When S on Al's site near Al on Ru's site in RuAl (space group Pm-3m) is calculated with r²SCAN, the distance from the S defect atom to the nearest Al site of the perfect lattice is 0.26 Å.